Computed values

tetragonal As$_4$FeNiO$_8$ [P$\bar{4}$b2]
functional: r2SCAN+U
mass density: 4.54 g cm⁻³
energy relative to competing phases: 1 meV/atom

monoclinic Cl$_4$MgO$_2$U [C2/m]
functional: r2SCAN+rVV10
bulk modulus B: 27 GPa

rhombohedral LiO$_2$Y [R$\bar{3}$m]
functional: GW (G₀W₀@r2SCAN)
calculated electronic band gap: 6.9 eV

Zr9S2 [I41/amd], (100) surface
functional: r²SCAN
specific surface energy: 1.7 J/m^2

cubic Li$_2$MoO$_4$ [Fd$\bar{3}$m]
functional: r²SCAN
mass density: 3.88 g cm⁻³
energy relative to competing phases: 15 meV/atom
E$_{coh}$ per atom: 5.19 eV atom⁻¹
experimental value: Li2MoO4 (R-3): density 3.03 g/cm³ (single crystal)

tetragonal Br$_4$MgRb$_2$ [I4/mmm]
functional: HSE
calculated electronic band gap: 5.0 eV

cubic BaHfO$_6$SnSr [F$\bar{4}$3m]
functional: r²SCAN
volume: 14 Å³ per atom

rhombohedral Pt$_3$Re(0001) surface [R$\bar{3}$m], slab: large
functional: RPBE
oxygen adsorption energy calculated with the RPBE functional: 1.95 eV
RPBE adsorption energy of OH: 0.74 eV
RPBE adsorption energy difference ΔE_O − ΔE_OH: 1.21 eV

TlAgMg3Te5 [P1]
functional: HSE
calculated electronic band gap: 1.6 eV

trigonal BiNb$_{15}$Sb$_{10}$Ta$_3$Te$_{31}$ [P3m1]
functional: r2SCAN+rVV10
bulk modulus B: 102 GPa

hexagonal LiMo$_2$N$_3$ [P6$_3$22]
functional: r²SCAN
total magnetic moment per atom: 0.0 μB per atom

Ir8Pt2Be3Ga7 [P4mm], (115) surface
functional: r²SCAN
specific surface energy: 1.6 J/m^2

orthorhombic B$_3$Ba$_2$N$_6$Na$_2$Y(0 0 1) surface [Fmmm]
functional: r²SCAN
specific surface energy: 0.9 J/m^2

orthorhombic N$_4$Sc$_3$Ti(2 0 1) surface [Cmmm]
functional: r²SCAN
specific surface energy: 1.4 J/m^2

trigonal N$_2$OZr$_2$ [P$\bar{3}$m1]
functional: r²SCAN
calculated minimum vertical gap between the valence and conduction bands: 2.29 eV

Rb5Ti4O6F9 [P63/mmc]
functional: r²SCAN
E$_{ST}$ (electron): 0.67 eV
energy of the self-trapped electron level below the conduction band edge: 1.69 eV
small electron polaron binding energy on a metal or metalloid site: 0.67 eV

wurtzite MgSe [P63mc]
functional: r²SCAN
total magnetic moment per atom: 0.0 μB per atom

tetragonal BePd$_{40}$Sc$_7$Sn$_8$ [I4/mmm]
functional: r²SCAN
ΔH$_f$: -0.7 eV atom⁻¹

tetragonal AgBr$_6$Cs$_2$U [I4/m]
functional: r2SCAN+rVV10
volume: 36 Å³ per atom

tetragonal Al$_2$MgN$_4$Si(1 0 3) surface [I$\bar{4}$2m]
functional: r²SCAN
specific surface energy: 2.9 J/m^2

Zn2Ni(BF4)2F6 [R-3]
functional: DD-RSH-CAM with spin-orbit coupling
calculated smallest vertical gap relative to the band gap E$_g$, both from DD-RSH-CAM: 0.00 eV

hexagonal GeSi$_2$ [P$\bar{6}$m2]
functional: r²SCAN
calculated electronic band gap: 0.3 eV

rhombohedral Ac$_6$P$_5$RbTe$_2$ [R$\bar{3}$m]
functional: r²SCAN
mass density: 6.40 g cm⁻³
energy relative to competing phases: 26 meV/atom
E$_{coh}$ per atom: 4.83 eV atom⁻¹

LaCo5Si3 [Cmcm]
functional: r²SCAN
ΔH$_f$: -0.5 eV atom⁻¹

trigonal Cs$_4$N$_{12}$Zr$_9$ [P$\bar{3}$m1]
functional: r2SCAN+rVV10
volume: 25 Å³ per atom

hexagonal ArXe$_{35}$(21$\bar{3}$1) surface [P$\bar{6}$m2]
functional: r2SCAN+rVV10
specific surface energy: 0.1 J/m^2

orthorhombic Co$_2$MnPt$_3$ [Cmmm]
functional: r²SCAN
bulk modulus B: 196 GPa

monoclinic Cs$_2$F$_4$GaH$_2$N [P2$_1$]
functional: HSE
ΔH$_f$: -2.0 eV atom⁻¹

cubic SiTc$_2$Ti [Fm$\bar{3}$m], H$_{\mathrm{i}}$ defect
functional: r²SCAN
E$_b$ of one added H atom: -0.33 eV
change in cell volume induced by one extra hydrogen atom: 3.3 Å³
change in total magnetic moment of the cell on adding one H atom: 0.00 μB

BaZr12C9O6 [Cmcm]
functional: r²SCAN
ΔH$_f$: -1.9 eV atom⁻¹

tetragonal ordered ZnGe$_{0.5}$Si$_{0.5}$As$_2$ [I$\bar{4}$2m]
functional: HSE
calculated minimum vertical gap between the valence and conduction bands: 0.61 eV
calculated band gap with SOC: 0.37 eV

Cu2ZnMo2O8 [P21/c]
functional: r²SCAN
bulk modulus B: 45 GPa